ZrNi2Al5 (I4/mmm); r2SCAN meta-GGA; plasma frequency 4.2 eV; v_F,rms 0.58 ×10⁶ m/s; density of states at the Fermi level for both spins 0.29 per eV per atom; electron-phonon coupling strength 0.21; transport electron-phonon coupling constant 0.24; λ_tr-weighted median phonon energy 21 meV
PrTl (Pm-3m); r2SCAN meta-GGA; plasma frequency 3.5 eV; v_F,rms 0.46 ×10⁶ m/s; density of states at the Fermi level for both spins 0.67 per eV per atom; electron-phonon coupling strength 0.28; transport electron-phonon coupling constant 0.42; λ_tr-weighted median phonon energy 6.2 meV
L12 ZrPt3 (Pm-3m); r2SCAN meta-GGA; plasma frequency 2.3 eV; v_F,rms 0.53 ×10⁶ m/s; density of states at the Fermi level for both spins 0.12 per eV per atom; electron-phonon coupling strength 0.06; transport electron-phonon coupling constant 0.06; λ_tr-weighted median phonon energy 14 meV
LaScNi2Si2 (P-3m1); r2SCAN meta-GGA; plasma frequency 3.8 eV; v_F,rms 0.49 ×10⁶ m/s; density of states at the Fermi level for both spins 0.41 per eV per atom; electron-phonon coupling strength 0.39; transport electron-phonon coupling constant 0.42; λ_tr-weighted median phonon energy 14 meV
LaPt5 (P6/mmm); PBEsol+SOC; plasma frequency 4.1 eV; v_F,rms 0.41 ×10⁶ m/s; density of states at the Fermi level for both spins 0.70 per eV per atom; electron-phonon coupling strength 0.43; transport electron-phonon coupling constant 0.44; λ_tr-weighted median phonon energy 9.7 meV
Cu2Cd Laves phase (P6_3/mmc); r2SCAN meta-GGA; plasma frequency 7.0 eV; v_F,rms 0.89 ×10⁶ m/s; electron–phonon coupling-weighted log-average phonon energy ħω_log 12 meV; ħω̄_2 15 meV; product λ⟨ω²⟩ of electron-phonon coupling strength and mean-square phonon energy 63 meV²; phonon energy ħω where cumulative λ(ω) reaches λ/2 12 meV
Sc4PdPt2Zn (R-3m); PBEsol+SOC; plasma frequency 3.9 eV; v_F,rms 0.42 ×10⁶ m/s; density of states at the Fermi level for both spins 0.59 per eV per atom; electron-phonon coupling strength 0.54; transport electron-phonon coupling constant 0.56; λ_tr-weighted median phonon energy 6.6 meV
YNiB4 (I4/mmm); r2SCAN meta-GGA; plasma frequency 2.8 eV; v_F,rms 0.33 ×10⁶ m/s; density of states at the Fermi level for both spins 0.27 per eV per atom; electron-phonon coupling strength 0.27; transport electron-phonon coupling constant 0.28; λ_tr-weighted median phonon energy 45 meV
NiAs-type CuSn (P6_3/mmc); PBEsol+SOC; a-axis plasma energy 8.4 eV; ω_p (E ∥ c) 7.5 eV
Sc3Cu4Ge4 (Immm); r2SCAN meta-GGA; a-axis plasma energy 3.8 eV; Drude plasma frequency along b 3.1 eV; ω_p (E ∥ c) 2.4 eV
D022 TaAl3; r2SCAN meta-GGA; plasma frequency 1.9 eV; v_F,rms 0.31 ×10⁶ m/s; density of states at the Fermi level for both spins 0.23 per eV per atom; electron-phonon coupling strength 0.13; transport electron-phonon coupling constant 0.12; λ_tr-weighted median phonon energy 36 meV
ordered Hf0.5Ti0.5B2 (P6/mmm); r2SCAN meta-GGA; plasma frequency 4.2 eV; v_F,rms 0.74 ×10⁶ m/s; electron–phonon coupling-weighted log-average phonon energy ħω_log 46 meV; ħω̄_2 60 meV; product λ⟨ω²⟩ of electron-phonon coupling strength and mean-square phonon energy 440 meV²; phonon energy ħω where cumulative λ(ω) reaches λ/2 40 meV